DFT results

Q: What does r2SCAN meta-GGA give for Pd₂NiSiGe₃ (Cm)?
A: The average distance d_avg from Ge to the 6 nearest atoms is 2.576 angstrom and the average distance d_avg from Si to the 6 nearest atoms is 2.512 angstrom.

Task: estimate the r2SCAN meta-GGA result for CuNiZn₂Ge (P2/m).
Answer: average distance d_avg from Ge to the 6 nearest atoms 2.398 angstrom

Q: What does GGA-PBEsol give for Zr2Fe8SiGe3 (Amm2)?
A: The average distance d_avg from Ge to the 6 nearest atoms is 2.363 angstrom.

Task: estimate the r2SCAN meta-GGA result for Sc2Fe4SiGeC2 (Amm2).
Answer: average distance d_avg from Ge to the 6 nearest atoms 2.339 angstrom

Q: What does GGA-PBEsol give for La₂Pd₆SnGe (C2/m)?
A: The average distance d_avg from Ge to the 6 nearest atoms is 2.485 angstrom and the average distance d_avg from Sn to the 6 nearest atoms is 2.645 angstrom.